YAu2Ga2 (P4/nmm), (100) surface, 6.4 Å film
functional: HISS
calculated energy gap: 0.00 eV